Simulation summary

DFT-HSE06 gives Ga2NSb (Pmc21) (under an applied pressure of 2 GPa) a density of states within about 0.2 eV of the Fermi level of 0.124 states/eV per atom.
DFT-PBEsol gives NbTa7 (P4/mmm) a density of states within about 0.2 eV of the Fermi level of 1.369 states/eV per atom.
optB88-vdW gives AlCZr2 (R3m) (cell parameters taken from Ti2AlC) a density of states within about 0.2 eV of the Fermi level of 0.681 states/eV per atom and a mean Fermi velocity of 3.112 10⁵ m/s.
TPSS gives PtZn3 (P4/mmm) a density of states within about 0.2 eV of the Fermi level of 0.277 states/eV per atom and a mean Fermi velocity of 8.784 10⁵ m/s.